Q: What does PBEsol + a Boltzmann size-effect model give for D022 Al3Ti in I4/mmm (averaged over orientations, single crystal with fully diffuse surfaces, D022 structure) (remark: not checked against measurements; its bulk resistivity comes from a calculation that missed its lab check)?
A: The electrical resistivity at T = 295 K for a square cross-section interconnect line with 5 nm width is 37.3 μΩ cm, the electrical resistivity at T = 295 K for a square cross-section interconnect line with 10 nm width is 23.5 μΩ cm, the electrical resistivity at T = 295 K for a square cross-section interconnect line with 20 nm width is 16.4 μΩ cm and the electrical resistivity at T = 295 K for a square cross-section interconnect line with 50 nm width is 12.2 μΩ cm.

Task: estimate the r2SCAN + a Boltzmann size-effect model result for Nb in Im-3m ((111) top surface, current along [10-1], single crystal with fully diffuse surfaces) (remark: not checked against measurements; the phonons aren't converged).
Answer: electrical resistivity at T = 295 K for a square cross-section interconnect line with 5 nm width 27.2 μΩ cm, electrical resistivity at T = 295 K for a square cross-section interconnect line with 10 nm width 23.2 μΩ cm and electrical resistivity at T = 295 K for a square cross-section interconnect line with 20 nm width 21.3 μΩ cm

Task: estimate the r2SCAN + a Boltzmann size-effect model result for beta′-AgZn ((111) surface orientation, [10$\bar{1}$] transport direction, no grain boundaries, purely diffuse surface scattering) (remark: not checked against measurements; its bulk resistivity comes from a calculation that missed its lab check).
Answer: electrical resistivity at T = 295 K for a square cross-section interconnect line with 5 nm width 24.1 μΩ cm, electrical resistivity at T = 295 K for a square cross-section interconnect line with 10 nm width 14.4 μΩ cm and electrical resistivity at T = 295 K for a square cross-section interconnect line with 20 nm width 9.62 μΩ cm

Task: estimate the r2SCAN + a Boltzmann size-effect model result for ScRu$_3$C in Pm$\bar{3}$m (monocrystalline, zero surface specularity, mean over crystallographic orientations) (remark: not checked against measurements; its bulk resistivity comes from a calculation that missed its lab check).
Answer: electrical resistivity at T = 295 K for a square cross-section interconnect line with 5 nm width 39.3 μΩ cm, electrical resistivity at T = 295 K for a square cross-section interconnect line with 10 nm width 26.2 μΩ cm, electrical resistivity at T = 295 K for a square cross-section interconnect line with 20 nm width 19.4 μΩ cm and electrical resistivity at T = 295 K for a square cross-section interconnect line with 50 nm width 15.4 μΩ cm